First-principles data

hydroxylated anatase TiO2 (001) facet with 4.7 singly coordinated OH groups per nm², surface O atom (bonded to Ti; accepting an H bond from N, accepting 2 H bonds from O; 0.2 Å below the adsorbate-free surface's top heavy atom) beside reacted BuNH2 (turned into C4H12N (with H from the slab, with no bond to the surface)), adsorbed at a surface density of 0.78 × 10¹⁴ per cm² | r2SCAN+rVV10 (remark: the real surface's full reconstruction is left out; other products may be lower) | length of the O–Ti bond: 1.72 Å | shortest d(H···A) of the accepted O–H···A hydrogen bonds: 1.55 Å | H···acceptor distance of the hydrogen bond accepted from N: 1.61 Å